First-principles data

[PBEsol] NpPt (Cmcm), (010) surface plane, film thickness 5.1 Å: nearest-neighbor distance averaged over all atoms = 2.891 Å, z_max − z_min of the slab's atomic positions = 2.642 Å, closest atom–atom distance = 2.879 Å
[LDA] chalcopyrite CuGaTe2, Li-for-Ga substitution (Li_{Ga}), 1 out of 8 (remark: doubtful: it includes the strain energy of another functional's geometry): ΔE_sub = -0.21 eV
[PBEsol] ordered In0.2Ga0.8Sb (I-4): elastic constant C44 = 35.74 GPa, Hill-averaged Poisson ratio = 0.260, hardness (Vickers, empirical estimate) = 4.251 GPa, vL (polycrystal) = 3.932 km/s, aggregate shear-wave velocity VS = 2.240 km/s, elastic Debye temperature θD = 239.4 K
[PBE0] Cu2HfSe3 (P21/m): calculated energy gap = 1.84 eV
[HSE06] Mg3PtPd, slab cut parallel to the (001) plane, approximately 9 Å in thickness, {110}-oriented in the parent tetragonal frame, lithium in place of the outermost magnesium: density of states within about 0.2 eV of the Fermi energy = 0.280 states/eV per atom
[HSE06] BSi2P (I-42d), Al-for-B substitution (Al_{B}), 1 out of 10: ΔE_sub = 1.91 eV
[LDA] Mo2Sb3 (C2/m), (100) surface plane, film thickness 17.8 Å (remark: doubtful: it includes the strain energy of another functional's geometry): surface energy σ = 0.86 J/m²
[r2SCAN+rVV10] PtAu3 (Pmm2): density of states within about 0.4 eV of the Fermi energy = 0.404 states/eV per atom
[AM05] Ca2Pt3PdAl4 (P-4m2), Au-for-Pt substitution (Au_{Pt}) (4-fold site), 1 out of 12: density of states within about 0.4 eV of the Fermi energy = 0.495 states/eV per atom
[optPBE-vdW] RuRh4Al5 (P4/mmm), (101) surface, 11.7 Å film: density of states within about 0.2 eV of the Fermi energy = 0.433 states/eV per atom
[HSE06] Sr12Cd8GeP15 (Cm) (remark: doubtful): maximum local spin moment = 0.053 μB
[MGGAC] KLiZnO2 (C2/m), Fe substituting for Zn, 1 in 6: total spin moment per cell = 3.997 μB, maximum local spin moment = 3.530 μB
[HSE12s+SOC] Nb4CoRh3 (Fmm2) (remark: doubtful: the cells may be in different spin or electronic states, so their differences needn't come from the stated change): density of states within about 0.4 eV of the Fermi energy = 0.761 states/eV per atom
[r2SCAN+SOC] TiNb2Ru3 (P4/mmm), (110) surface plane, film thickness 10.7 Å: work function Φ = 4.43 eV
[PBEsol] SC16 GaAs, (001) surface plane, film thickness 10.4 Å: EA = 4.22 eV; vs expt.: GaAs (F-43m): electron affinity 4.07 eV (300 K)
[HISS] ZnMoF6, two-dimensional crystal: calculated E_LUMO − E_HOMO = 3.503 eV, maximum local spin moment = 1.302 μB
[rMS-RPBEl] RaN2 (C2/c), (010) surface plane, film thickness 8.9 Å: calculated energy gap = 0.00 eV
[r2SCAN] GdNbO4 (C2/c), (010) surface, 11.0 Å film: surface energy σ = 1.22 J/m²
[PBEsol] Hf2TiPt9 (P4/mmm), neutral Pt vacancy (site 3 of 4), 24-atom cell: density of states within about 0.4 eV of the Fermi energy = 0.439 states/eV per atom
[LDA] MnSnS4 (P2/m), two-dimensional crystal, thickness 1 layer: magnetic moment per atom = 0.49 μB/atom
[vdW-DF-C09] LaRh2SbAs (P4/nmm), (100) surface plane, film thickness 6.6 Å (remark: doubtful: it includes the strain energy of another functional's geometry): surface energy σ = 1.47 J/m²
[r2SCAN] Ba4Mg3Ag (P4/mmm), (110) surface plane, film thickness 11.9 Å: nearest-neighbor distance averaged over all atoms = 3.528 Å, z_max − z_min of the slab's atomic positions = 9.715 Å, closest atom–atom distance = 3.358 Å
[HSE06] Hf2ZrS4Se2, Nb substituting for Zr in a sheet, 1 in 4: ionization potential (IP) = 6.19 eV
[PBEsol] CsKSr2STe2 (Cm): heat of formation = -1.38 eV/atom
[PBEsol] La3Au2As4 (C2/m): elastic Debye temperature θD = 215.3 K
[PBEsol] M'-type GdTaO4, Cr-for-Ta substitution (Cr_{Ta}), 1 out of 4: total spin moment per cell = 29 μB, maximum local spin moment = 6.879 μB
[TM] Nb3AuN (R-3m): density of states within about 0.4 eV of the Fermi energy = 0.742 states/eV per atom
[SCAN+rVV10] MgTa2O6 (P4_2/mnm), Cd-for-Ta substitution (Cd_{Ta}), 1 out of 8 (remark: doubtful: the moment doesn't fit the electron count, so bands are partly filled on this k-mesh): total spin moment per cell = 2.779 μB, maximum local spin moment = 0.311 μB
[HSE06] TiVO4 (Pnc2): density of states within about 0.4 eV of the Fermi energy = 0.000 states/eV per atom, maximum local spin moment = 0.863 μB
[vdW-DF3-opt2] RbSnCl3 (P2_1/m) (remark: doubtful): directional harmonic mean hole mass ⟨1/mh*⟩⁻¹ = 1.003 m₀
[PBEsol] PdNi3 (R-3m), (10-10) surface, 5.2 Å film: magnetic moment per atom = 0.64 μB/atom
[SevenNet-0 (machine-learned potential)] L21 Co2FeSi, Re-for-Si substitution (Re_{Si}), 1 out of 8: ΔE_sub = 1.68 eV